Calculated properties

When substitutional Cu on the Si site (Cu_Si) in 4H-SiC (space group P63mc) (polytype: 4H, site: Si (hexagonal), charge: -2, unpaired electrons: 1) is calculated with r²SCAN (remark: rough, as its electronic state depends on the k-points), the distance from Cu to C (the 2 nearest C) is 2.01 Å, the distance from Cu to C (the 3rd nearest C) is 2.02 Å and the distance from Cu to C (the 4th nearest C) is 2.04 Å.